Simulation summary

Q: What does r2SCAN give for a (100) film of GaVHf (thickness t ≈ 9 Å (ordered-cell indices), Si substitution at the outermost Ga sites) (remark: doubtful)?
A: The DOS within ~0.2 eV of EF is 0.739 states/eV per atom, the spin polarisation near the Fermi level is 10.22 % and the maximum site-projected spin moment is 1.631 μ_B.